First-principles data

compound; space group; case; functional; remark; result
amorphous HfO2 with 6.7 OH/nm²; -; reaction OH* + Hhfac → hfac* + H2O (Hhfac = hexafluoroacetylacetone (enol)), supercell area of 1.19 nm²; HSE06-D3(BJ)//r2SCAN+rVV10; "not checked against measurements; one patch of a glass that a learned potential made"; annealed-surface reaction energy, separated reactants to separated products -0.86 eV
pristine am-InGaZnO4 surface; -; O atom (bonded to Mo) of intact adsorbed MoO2Cl2, areal coverage of 0.86 per square nanometer; PBEsol ΔSCF on r2SCAN+rVV10 geometries; "not checked against measurements; one small patch, and a learned potential made the glass; partly dissociated, with a bond stretched by over 18%; at best metastable, as a reacted form is lower; less sure, as electrons probably drifted into a level that the hole pulls down"; chemical shift ΔE_b of the oxygen 1s binding energy relative to oxygen bonded to molybdenum in MoO2Cl2 vapour -1.25 eV
Si (silicon); -; Ge_Si-V_Si associate, N↑ − N↓ equivalent to 0 μB at q = 0 and 1 μB at q = -1, higher-lying local minimum at q = -1; HSE06; the spin is unsure; "(-/0) defect level above the top of the valence band 0.75 eV; (-/0) defect level below the bottom of the conduction band 0.39 eV"
tetragonal PbTiO3; P4mm; C on Ti's site; HSE06; "a charge may not be stable; a further charge may be stable"; "highest stable charge state 2 e; lowest stable charge state 0.00 e"
Ge–Ge oxidation in GeHF2–GeH3 (Ge cluster model) by HO2⁻(aq); -; 3 extra explicit H2O, [etchant] = 1 M, multistep oxidation pathway; LC-ωPBE-D3(BJ)/SMD//B3LYP-D4; "this method missed its lab check; no saddle was found, so a constrained structure stands in for it; in ωB97M-V/SMD it lies below a neighboring minimum, so is no barrier from that side"; ΔG of TS1 for Ge-O bond formation at 25 °C with respect to the separate reactants 19.1 kJ/mol
alpha-quartz silica; P3221; V_O-V_Si associate, charge +1, spin 1/2, about C1 symmetry, nucleus: Si with 4 O at 1.58 to 1.89 Å, 2.84 Å from the atom with the most spin; DD-PBE0 on HSE06 geometries; this charge is never the stable one; local spin population from Voronoi analysis -0.001 electrons
(O2)_i in a-In2O3; -; mean over sites beside voids; HSE06; "a learned potential made the glass; not checked against measurements, and a related check on crystals missed"; "(2-/0) defect level below the bottom of the conduction band 0.25 eV; (-/0) defect level below the bottom of the conduction band 0.36 eV; (2-/-) defect level below the bottom of the conduction band 0.15 eV"
aqueous Si-O scission with NH2O⁻ as the etching species (SiF3-OSi(OH)3 cluster for SiO2); -; 3 added explicit waters, c(etchant) = 1 mol/L, along the associative path; ωB97M-V/C-PCM//B3LYP-D4; "this method missed its lab check; the change with temperature is unreliable"; common logarithm of the transition-state theory (TST) rate per bond per second in 1 molar etchant at 80 °C 4.6
borophosphosilicate glass with three B and two P to 14 Si (modelled as Si28B6P4O75); -; reaction P-O + H2O → P-OH + H-O of one molecule with one P-O bond, at one 1.58 Å bond picked for a low product, with the attacked P bonded to 4 O, and the leaving O to 1 P and 1 Si at an angle of 122° to the bond; transition-state theory on r2SCAN+rVV10; "not checked against measurements; the glass is a bond-switching model; other bonds change too; no tunnelling or back reaction"; log10 of the pre-exponential factor in s⁻¹ at 900 °C, including the zero-point contribution 11.7
zinc-blende SiGe; F-43m; interstitial B, an ordered alloy, net spin 0 μB at charge +1 and 1 μB at charge 0, in a metastable form at charge 0; HSE06; "one charge is never the lowest (negative U); such energies were too low in their lab check"; "optical ionization energy (vertical) for electron detrapping from charge 0 0.25 eV; vertical photoluminescence energy for hole capture at charge 0 0.84 eV"
thermal ALD of IrAl on Al/Ir-terminated IrAl(110) using sequential pulses of Ir(acac)(CO)2, AlI3 and H2; -; doses: 10 Pa for 2 s then 100 Pa for 10 s then 100 Pa for 10 s, with 5 s purges, acac: acetylacetonate; a mean-field microkinetic model on r2SCAN+rVV10//rev-vdW-DF2 (worse than guessing on published processes); "this model missed its lab check; growth from the precursor alone may be false; the model has no sink for the precursor's carbon, so any that stays limits growth; self-limited growth"; "net growth per cycle of aluminum at a deposition temperature of 300 °C 0.76 atoms/nm²; net growth per cycle of iridium at a deposition temperature of 300 °C 0.76 atoms/nm²; net growth per cycle of aluminum at a deposition temperature of 400 °C 0.18 atoms/nm²; net growth per cycle of iridium at a deposition temperature of 400 °C 0.18 atoms/nm²"
bare W(110); -; (diisopropylamino)silane adsorbed, 1.13 nm² cell, gas at 10 Pa; transition-state theory on rev-vdW-DF2//r2SCAN+rVV10; this method missed its lab check on desorption; log10 of the equilibrium site occupancy (fraction of sites) by the intact molecule at 250 °C, neglecting reactions 0.0
amorphous Al2O3 with 7.2 F atoms/nm²; -; "surface Al atom (bonded to F and 3 O, and to F of the adsorbate; 1.3 Å below the adsorbate-free surface's top heavy atom) beside reacted XeF2 (split into Xe (with no bond to the surface) and 2 × F (on Al)), areal coverage of 0.90 per square nanometer"; r2SCAN ΔSCF on r2SCAN+rVV10 geometries; "its lab check passed, but had no case like this; one small patch, and a learned potential made the glass; the surface is metastable, as it has a lower form; other products may be lower"; "ΔBE(Al 2p3/2) vs. the substrate peak 0.39 eV; initial-state part of BE(Al 2p3/2) − BE(substrate Al 2p3/2) -0.05 eV; Al 2p3/2 XPS shift due to final-state effects, measured from the substrate's own peak 0.44 eV"
Pca2₁ HfO2 with 3.12% Sr on cation sites, compensated by vacancies on 1.56% of O sites; -; uniform switching through the tetragonal structure, (001) film, ε_biax = -1%, one quasirandom Hf31SrO63 cell; PBEsol; "the same calculation in r2SCAN+rVV10 missed its lab check; the tetragonal structure is distorted; real films switch at far lower fields"; "intrinsic coercive field from max. dE/dP along the path, forward switching 17.2 MV/cm; backward-switching intrinsic E_c, from the steepest gradient of the energy–polarization path 12.2 MV/cm"
gas-phase reaction Mo(acac)3 + H2 → MoH(acac)2 + Hacac; -; acac: acetylacetonato; ωB97M(2)//PBE0-D3(BJ); not checked against measurements; enthalpy change of the reaction at 298 K 199.7 kJ/mol
Ta–O bond cleavage in TaO(OH)2-OTaO(OH)2 (a cluster model of Ta2O5) by HCl in aqueous solution; -; pathway with the new ligand coordinating to the metal first, 3 additional explicit waters, preformed etchant complex at 1 mol/L; LC-ωPBE-D3(BJ)/SMD//B3LYP-D4; "this method missed its lab check; includes the metal's uptake of water; the metal may hold too few waters; forms with a further bridge, which can be much lower, were left out"; "relative Gibbs energy of the pre-reactive complex (25 °C, separated reactants as zero) -90.4 kJ/mol; ΔG of TS1 for Ta-Cl bond formation at 25 °C with respect to the separate reactants -54.7 kJ/mol; ΔG(INT) relative to isolated reactants (bond unbroken, new metal-bound group other than H₂O, T = 25 °C) -89.9 kJ/mol; relative Gibbs energy of the post-reaction complex (25 °C, separated reactants as zero) -68.8 kJ/mol"
RuCl3/Ru(0001); -; -; RPBE//rev-vdW-DF2; "the same calculation in rev-vdW-DF2 missed its lab check; some starts fell apart, so it may be short-lived"; "ΔE_ads (negative for stable adsorption) -3.31 eV; E_form (ref. Ru(s), HCl(g), H2(g)) -1.11 eV"
gas-phase reaction BMe2Et → BHMe2 + C2H4; -; -; ωB97M-V//PBE0-D3(BJ); not checked against measurements; "enthalpy change of the reaction at 298 K 138.7 kJ/mol; reaction free energy at 298 K and 1 bar 93 kJ/mol; reaction free energy at 500 K and 1 bar 61 kJ/mol; reaction free energy at 700 K and 1 bar 30 kJ/mol"
Al3Sc; Pm-3m; interstitial Cl, another low site, Cl next to 3 Al and 1 Sc, 1.67 Å from the nearest ideal Al site; RPBE on rescaled r2SCAN geometries; not checked against measurements; "relative energy (above r2SCAN's most stable site, which has Cl next to 4 Al and 2 Sc, host Al displaced off the lattice sites; without zero-point energy) 0.04 eV"
intermediate of the gas-phase ligand exchange Pt(CH3)2(cod) + Si2H6 → PtH(CH3)(cod) + CH3SiH2SiH3; -; "singlet, whose only reacting bonds are the old Pt-C and the new Pt-H; cod: 1,5-cyclooctadiene"; ωB97X-D3(BJ); -; "Si–C separation for the bond created by the reaction 3.01 Å; Mayer bond order (MBO) of the Si–C bond created during the reaction 0.06"
face-centred cubic Ir(111) contact with a 2-atomic-layer rocksalt-structure TiN(001) interlayer; -; bottom-up layer order, 16:11:16 surface meshes in the common cell, largest strain 2.4%, in-plane misorientation of close-packed rows 4° between layers 1 and 2 and 4° between layers 2 and 3, twinned electrodes; r2SCAN; an idealized interface; "σ_Bader(Ir, bottom) -2.9 e/nm²; areal Bader charge density of the TiN 6.3 e/nm²; net Bader charge per unit area of the upper Ir -3.4 e/nm²"
gas-phase dissociative ionization e⁻ + SiH2(nPr) → SiH2⁺ + nPr + 2 e⁻; -; -; PBE0-D3(BJ)//ωB97X-D3(BJ); not checked against measurements; thermodynamic energy threshold E_thr at 0 K 11.68 eV
gas-phase reaction TiH4 + HF → TiH3F + H2; -; -; ωB97M-V//PBE0-D3(BJ); not checked against measurements; "enthalpy change of the reaction at 298 K -233.6 kJ/mol; reaction free energy at 298 K and 1 bar -231 kJ/mol; reaction free energy at 500 K and 1 bar -229 kJ/mol; reaction free energy at 700 K and 1 bar -228 kJ/mol"
4H-SiC; P63mc; Ni on Si's site, 4H polytype, hexagonal (h) Si site, charge -1, 3 unpaired electrons, no free-carrier scattering, 1e20 defects/cm³; HSE06 (partly with r2SCAN force constants) + T-matrix and Boltzmann transport; "the same calculation in r2SCAN missed its lab check on dopants that give free carriers; leaves out scattering by the defect's spin or reorientation; from a small supercell, whose images affect the defect strongly"; "mean phonon-defect scattering rate τ⁻¹ at 2 THz from the mass perturbation V_M alone 0.093 ns⁻¹; mean phonon-defect scattering rate τ⁻¹ at 3 THz from the mass perturbation V_M alone 0.55 ns⁻¹; mean phonon-defect scattering rate τ⁻¹ at 4 THz from the mass perturbation V_M alone 2.2 ns⁻¹; mean phonon-defect scattering rate τ⁻¹ at 6 THz from the mass perturbation V_M alone 29 ns⁻¹; mean phonon-defect scattering rate τ⁻¹ at 8 THz from the mass perturbation V_M alone 110 ns⁻¹; mean phonon-defect scattering rate τ⁻¹ at 12 THz from the mass perturbation V_M alone 48 ns⁻¹"
NiSi2 (nickel disilicide); Fm-3m; N_i; r2SCAN + defect scattering theory; "not checked against measurements; the real crystal may never be dilute in its defects"; dilute-limit defect resistivity per at.% 20.6 μΩ cm per at.%
extra Cu atom in porous OSG (SiCOH) with CH3:Si = 2:3; -; defect charge -1, E_F at mid-gap, mean over cells (lowest-energy site in each); DD-PBE0 on r2SCAN geometries; "not checked against measurements; the glass is a bond-switching model"; formation energy with μ_Cu set to the energy of an isolated Cu atom 2.26 eV
TiO2 in the rutile structure with Ti partially replaced by La and V (1 and 1, respectively, in 8 formula units); -; most stable configuration found, cell and ions fully relaxed, P1 symmetry, ideal rutile axes (a ≤ b); r2SCAN+rVV10; "not checked against measurements; the rutile cell is partly reconstructed"; "a-axis lattice constant 4.824 Å; b-axis lattice constant 4.840 Å; c-axis length 3.098 Å; volume per formula unit 35.81 Å³; maximum deviation from 90° of the angles between lattice vectors 8.1 °"
near-surface B migration away from the bulk at stepped Mo(321); -; B areal density 1.8 nm⁻², from the energetically preferred site 2.15–4.3 Å below the surface to that in the top 2.15 Å; RPBE + harmonic transition-state theory on rescaled rev-vdW-DF2 geometries and vibrations; not checked against measurements; "log₁₀(k/s⁻¹) at 200 °C 0.1; log₁₀(k/s⁻¹) at 300 °C 2.3; log₁₀(k/s⁻¹) at 400 °C 4.0"
cubic boron arsenide; F-43m; Zr_B; HSE06; "less sure for a partly filled d or f shell; this method missed its lab check"; "(0/+) defect level above the top of the valence band 1.29 eV; (0/+) defect level below the bottom of the conduction band 0.54 eV"
a free-standing (111) film of 5 cation layers cut from non-polar orthorhombic (Pbcn) Hf0.5Zr0.5O2; -; indexed on a 4.9 × 5.7 × 5.2 Å cell, Hf and Zr in alternate planes, with 4 H2O taken up on each face per 48 Å² cell; r2SCAN+rVV10; "not checked against measurements; some molecules are loosely bound and turn easily; sensitive to the arrangement of H"; "average bond length d of OH with 2 cation neighbors on the lower-vacuum-level side 2.14 Å; average partial charge (Bader) on OH attached to 2 cations on the face where the vacuum level is lower -0.69 e; mean Bader charge of H2O bound to no cations (at the face with the lower vacuum level) 0.00 e; mean bond distance of H2O attached to 1 cation on the side with the lower vacuum level 2.29 Å; average Bader charge of H2O bonded to 1 cation on the surface with the lower vacuum level 0.00 e"
gaseous Nb(NtBu)Cl3; -; -; PBE0-D3(BJ); -; "dipole moment μ 2.98 D; energy of the highest occupied molecular orbital -8.13 eV; theoretical frontier orbital energy gap 5.65 eV; zero-point correction 342.8 kJ/mol; standard molar entropy at 298 K 472 J/(mol K); harmonic frequency of the mode with the highest IR intensity 1312 cm⁻¹"
YAG (YAG); Ia-3d; As_Y; DD-RSH-CAM; the host's gap may be too wide; "(0/2+) defect level above the top of the valence band 2.81 eV; (0/2+) defect level below the bottom of the conduction band 5.27 eV"